DFT results

- MnP-type NiSi (Pnma), (001) facet, 11.0 Å thick: r²SCAN surface energy γ 2.06 J/m^2
- monoclinic Ga2O3, (100) facet, 11.9 Å thick: vdW-DF2 (remark: doubtful: it includes the strain energy of another functional's geometry) surface energy γ 0.49 J/m^2
- LaSbTe (P4/nmm), (100) facet, 11.1 Å thick: PET-OMAD-S (machine-learned potential) surface energy γ 0.68 J/m^2
- Zn3BeS3Se (P3m1), (11-20) facet, 9.4 Å thick: PBE+D3(BJ) (remark: doubtful: it includes the strain energy of another functional's geometry) surface energy γ 0.50 J/m^2
- Mo2WNb (Cmm2), (010) facet, 6.8 Å thick: WC (remark: doubtful: it includes the strain energy of another functional's geometry) surface energy γ 3.27 J/m^2
- Ti2CaSrO6 (I-42m), (100) facet, 10.9 Å thick: MACE-MPA-0+D3(BJ) (machine-learned potential) surface energy γ 1.27 J/m^2
- SnSiO4 (C2221), (110) surface, 10.2 Å film: RPBE (remark: doubtful: it includes the strain energy of another functional's geometry) surface energy γ 0.55 J/m^2
- AlKF4 (I-4m2), (100) facet, 11.0 Å thick: r2SCAN+rVV10 surface energy γ 0.30 J/m^2
- NiPdPtFe3 (Amm2), (010) facet, 7.4 Å thick: EAM (force field) surface energy γ 2.03 J/m^2
- ZnSnO3 (C2/m), (001) surface, 6.0 Å film: rigid-ion Morse (force field) surface energy γ 1.07 J/m^2
- V4Ta (C2/m), (110) facet, 8.1 Å thick: GGA-PBEsol (remark: doubtful: it includes the strain energy of another functional's geometry) surface energy γ 2.68 J/m^2
- Hf4CN3 (R-3m), (11-20) facet, 8.0 Å thick: revPBE (remark: doubtful: it includes the strain energy of another functional's geometry) surface energy γ 2.91 J/m^2
- Y2ScGaN4 (Cm), (010) surface, 6.5 Å film: MACE-MPA-0 (machine-learned potential) surface energy γ 1.21 J/m^2
- GeSiP2 (Cm), (010) facet, 6.9 Å thick: DFT-LDA (remark: doubtful: it includes the strain energy of another functional's geometry) surface energy γ 0.85 J/m^2
- TlCu2Se2 (I4/mmm), (101) facet, 11.0 Å thick: PET-OMAD-S (machine-learned potential) surface energy γ 0.37 J/m^2
- CdTi (P4/nmm), (100) facet, 5.7 Å thick: GGA-PBE surface energy γ 1.35 J/m^2